Simulation summary

Calculations on (C2SF7)(AsF6) (P21/c) with HSE06+D3 yield a magnetic moment per atom of 0.0 μ_B/atom.

Calculations on monoclinic Li4VO4F (#9) with r2SCAN meta-GGA yield a magnetic moment per atom of 0.0 μ_B/atom.

With r2SCAN+rVV10, we obtain for Y3Se2S (Immm) a cell volume per atom of 23 Å³ per atom.

Calculations on UAlGe2 (P4/mmm) with revTPSS yield a density ρ of 9.48 g/cm^3 and a Fermi-level density of states of 0.80 per eV per atom.

Calculations on La3BiO6 (R-3) with r2SCAN meta-GGA yield a shear modulus G of 41 GPa and a Young's modulus E of 110 GPa.

Calculations on Cu3TiO4 (P2/m) with r2SCAN+U yield a formation enthalpy of -1.6 eV per atom.

Calculations on tetragonal TbZnPO (#129) with HSE06 hybrid DFT (remark: 4f levels left out) yield a calculated Eg^dir of 1.98 eV and a calculated electronic band gap Eg with SOC included of 1.95 eV.

Calculations on tetragonal Ga4GeSb2Te (#121) with Boltzmann equation in r2SCAN yield a wave-like tunneling fraction of the lattice thermal conductivity at room temperature from the Boltzmann transport equation with r2SCAN of 0.77 %, a max/min LTC anisotropy at room temperature (DFT-r2SCAN + BTE) of 1.08, a κ_lat along the lowest-conductivity axis (T = 300 K, BTE, r²SCAN) of 12.40 W/mK, an average phonon linewidth-to-frequency ratio at room temperature from the Boltzmann transport equation with r2SCAN of 0.72 % and a directionally averaged lattice thermal conductivity κL at room temperature from the r2SCAN phonon BTE of 13.07 W/mK.

Calculations on tetragonal scandium indium sulfide (ScInS3) (#141) (temperature: 600, bands: hse06, carriers: electrons, doping: 19) with derived from AMSET without the carriers' screening of phonons (r2SCAN's bands fitted to HSE06's, with spin-orbit coupling), and from the phonons' Boltzmann equation (r2SCAN) yield an n-type zT_max at 600 K with κ_lat extrapolated from 300 K of 0.103.

Calculations on trigonal gadolinium mercury oxide (Gd2HgO4) (#164) with r2SCAN meta-GGA yield a magnetic moment per atom of 0.0 μ_B/atom.

With r2SCAN+rVV10, we obtain for monoclinic zirconium nitride (Zr7N8) (#12) a formation enthalpy of -2.0 eV per atom.

Calculations on monoclinic Al5As3Se3 (#8) (carriers: both) with full matrix elements in PBEsol, on HSE06's bands yield an electron mobility μe (full matrix elements) of 200 cm²/(V s) and a μp (full-matrix-element calculation) of 9 cm²/(V s).

Calculations on monoclinic hafnium vanadium oxide (HfVO4) (#13) (temperature: 300, grain: 50) with Boltzmann equation in r2SCAN+U (remark: without scattering by spins) yield an average lattice thermal conductivity at room temperature from the Boltzmann transport equation with r2SCAN+U of 8.27 W/mK, a lattice thermal conductivity along the least conductive direction at room temperature (BTE, r2SCAN+U) of 6.01 W/mK, a lattice thermal conductivity anisotropy κ_max/κ_min at room temperature (r2SCAN+U, BTE) of 1.61 and an average κ_lat (r2SCAN+U, 300 K, grain size 50 nm) of 4.6 W/mK.

Calculations on orthorhombic KPt2In5 intermetallic (#71) (spin-orbit: if heavy) with Eliashberg theory (on r2SCAN's linear response, with PBEsol's spin-orbit correction) yield a r2SCAN superconducting transition temperature from isotropic Eliashberg theory including any spin-orbit correction of 0.4 K, a Tc (anisotropic Eliashberg, r2SCAN, any SOC correction included) of 0.5 K, a λep of 0.476, an Allen–Dynes logarithmic average frequency of 7.7 meV, a r2SCAN electronic specific heat coefficient γ, including any spin-orbit correction of 9.84 mJ/(mol K²) and a clean-limit λL (r2SCAN, SOC-corrected where applicable) of 58 nm.

Calculations on tetragonal Zn2SiSe4 (#82) (temperature: 300) with Boltzmann equation in PET-MAD, on a structure that the potential relaxed and DFT didn't yield a proportion of lattice thermal conductivity due to interband phonon tunnelling at room temperature (Boltzmann transport, machine-learned interatomic potential) of 0.86 %, a four-phonon scattering fraction for heat-carrying phonons at room temperature (BTE, MLIP) of 6.2 %, a phonon mean free path at 50% cumulative lattice thermal conductivity at room temperature (BTE, machine-learning potential) of 91.1 nm, a κL along a at room temperature (MLIP, BTE) of 7.75 W/mK, a b-axis lattice thermal conductivity at room temperature (machine-learned interatomic potential, phonon BTE) of 7.75 W/mK and a lattice thermal conductivity along the c axis at room temperature (BTE, MLIP) of 6.38 W/mK.

Calculations on cuspidine-type La4Ga2O9 with HSE06 hybrid DFT yield a calculated bandgap energy of 5.4 eV.